Task: estimate the SevenNet-0 (machine-learned potential) result for fluorite-type SiO2 (Fm-3m).
Answer: total-energy difference E − E_C2221 1222 meV/atom